* gaseous SiMe2(OSiMe3)2⁺, doublet, cation of: octamethyltrisiloxane: ωB97X-D3(BJ) shortest C-H bond length 1.096 Å, longest C-H bond length 1.105 Å, shortest Si-C bond length 1.836 Å, longest Si-C bond length 2.205 Å, shortest Si-O bond length 1.589 Å, longest Si-O bond length 1.699 Å
* gaseous MeOH, name: methanol: ωB97X-D3(BJ) shortest C-H bond length 1.091 Å, longest C-H bond length 1.097 Å, C-O distance 1.419 Å, O-H bond length 0.960 Å
* gaseous Hdmae, name: 2-dimethylaminoethanol: ωB97X-D3(BJ) shortest C-H bond length 1.099 Å, longest C-H bond length 1.112 Å, shortest C-N bond length 1.455 Å, longest C-N bond length 1.462 Å, C-C bond length 1.526 Å, C-O bond length 1.415 Å
* gaseous CH2Ph⁻, singlet, anion of: benzyl radical: ωB97X-D3(BJ) shortest C-H bond length 1.094 Å, longest C-H bond length 1.099 Å, shortest C-C bond length 1.385 Å, longest C-C bond length 1.452 Å
* gaseous Me2CO⁺, doublet, cation of: acetone: ωB97X-D3(BJ) shortest C-H bond length 1.087 Å, longest C-H bond length 1.095 Å, C-C bond length 1.517 Å, C-O bond length 1.204 Å
* gaseous MeOCH2CH2OMe, name: 1,2-dimethoxyethane: ωB97X-D3(BJ) shortest C-H bond length 1.100 Å, longest C-H bond length 1.108 Å, C-O bond length 1.412 Å, C-C bond length 1.518 Å
* gaseous MeCHO, name: acetaldehyde: ωB97X-D3(BJ) shortest C-H bond length 1.090 Å, longest C-H bond length 1.111 Å, C-C distance 1.503 Å, C-O bond length 1.203 Å